{"formula": "Sn3K2Te5", "sg": "C2/m, #12", "case": "(100) facet, slab thickness = 13.6 Å", "xc": "r2SCAN", "electron affinity [eV]": 3.48}
{"formula": "Pt2PdSrO6", "sg": "Cmmm, #65", "case": "bismuth on the palladium site (Bi_Pd), on 1 of 4 sublattice sites", "xc": "PBEsol", "density of states within about 0.4 eV of the Fermi level [states/eV per atom]": 0.229}
{"formula": "CaSrPI", "sg": "R3m, #160", "xc": "r2SCAN", "formation energy [eV per atom]": -1.71}
{"formula": "CaLaPt4", "sg": "F-43m", "xc": "optB88-vdW", "density of states within about 0.4 eV of the Fermi level [states/eV per atom]": 0.592}
{"formula": "Zr2Cu2GeSiSb2", "sg": "P-4m2", "xc": "r2SCAN+SOC", "density of states within about 0.4 eV of the Fermi level [states/eV per atom]": 0.222}
{"formula": "Ir4FeRu", "sg": "Pmmm, #47", "case": "neutral vacancy on the ruthenium sublattice (V_Ru), relative to the pure elements, supercell of 36 atoms", "xc": "PBEsol", "formation energy [eV]": 2.31}
{"formula": "Sb2Se3S", "sg": "Cm, #8", "xc": "r2SCAN+D4", "remark": "doubtful: it includes the strain energy of another functional's geometry", "formation energy [eV per atom]": -0.26}
{"formula": "Bi3SbTe6", "sg": "P21/m", "case": "(010) surface, 8.6 Å film", "xc": "HISS", "computed band gap [eV]": 1.40}
{"formula": "Ir4MgSr2Ge3", "sg": "P-4m2, #115", "case": "lithium on the magnesium site (Li_Mg), on 1 of 4 sublattice sites", "xc": "r2SCAN", "substitution energy [eV]": 0.27}
{"formula": "LiInTe2", "sg": "Pnnm", "xc": "HSE06", "lattice constant a [Å]": 6.943, "lattice constant b [Å]": 7.427, "lattice constant c [Å]": 4.238, "density [g/cm³]": 5.729, "mean distance to the nearest neighbour [Å]": 2.925, "mean distance from In to its 6 nearest neighbours [Å]": 2.985, "lab value": "LiInTe2 (tetragonal, I-42d): density 4.87 g/cm³"}
{"formula": "CoCu2Ca2O2S2", "sg": "I4/mmm, #139", "xc": "PBEsol", "remark": "doubtful", "magnetic moment [μB per atom]": 0.19}
{"formula": "Al3PAs2", "sg": "C2, #5", "case": "(100) facet, slab thickness = 11.9 Å", "xc": "HISS", "computed band gap [eV]": 2.03}